Simulation summary

Formula, Space group, System, Method, Remark, Result, experiment
LiFeP, P4/nmm, "Se substituting for P, 1 in 8", PBEsol, -, energy of substitution 0.44 eV, -
PtPdSi2, Pmn21, -, PET-OMAD-S (machine-learned potential), -, average volume per atom 14.7 Å³/atom, -
ZrPdSn, F-43m, -, r2SCAN, -, ω_max(Γ) of the simulation cell 208.3 cm^-1, -
ordered Mg0.25Cd0.25Zn0.5S, R3m, "substitutional Al impurity at the Zn site (site 2 of 2), 1 in every 8 substituted", SevenNet-0 (machine-learned potential), -, energy of substitution -0.71 eV, -
ordered Cd0.5Zn0.5Se0.5Te0.5, P1, "substitutional Cu impurity at the Zn site (next to 1 Se and 3 Te), 1 in every 6 substituted", r2SCAN, -, energy of substitution 1.29 eV, -
rhombohedral chromium(III) chloride, -, "2D sheet, 1 monolayer", r2SCAN+rVV10, -, magnetization M 0.75 Bohr magnetons per atom, -
wurtzite CdTe, P63mc, "(10-10) surface, 11.8 Å film", HSE06@PBE, -, ionization potential (IP) 5.60 eV, CdTe (F-43m): ionisation energy = 5.9 eV (photoemission threshold)
Sn2GeSi21, Cmm2, -, PBE, -, average volume per atom 22.9 Å³/atom, -
ScTaFeCo, P4mm, "(110) surface plane, 4.3 Å thick layer", PBE, -, surface energy σ 1.85 J m-2, -
Ga2TeSe, P63mc, -, rev-vdW-DF2, -, electron effective mass 0.09 m_e, -
InGa2AlP4, Amm2, "neutral Al-on-In antisite, 32-atom cell", HSE06, -, computed largest eigenvalue gap in the neighborhood of the Fermi level 2.056 eV; computed energy gap between occupied and unoccupied states 2.056 eV, -
ordered Ta0.5Nb0.5WC2, P3m1, -, PBEsol, -, electronic DOS in a window of about ±0.4 eV centered on the Fermi energy 0.347 states/eV per atom, -
Na12Au2CuAgO8, Amm2, -, PBE, -, formation enthalpy -1.08 eV per atom, -
PNbS4, I-4, "Mo substituting for Nb, 1 in 8", PBEsol, -, highest spin moment of any atom 0.410 μB, -
ordered Hf3Zr0.5Ti0.5CN3, Pm, "neutral missing C atom (site 1 of 2), vs. pure elements, 32 atoms/cell", r2SCAN, doubtful: it includes the strain energy of another functional's geometry, E_f 2.44 eV, -
Ba2S3, I41md, "(110) surface, 6.5 Å film", PBEsol, -, ionization potential (IP) 4.02 eV, -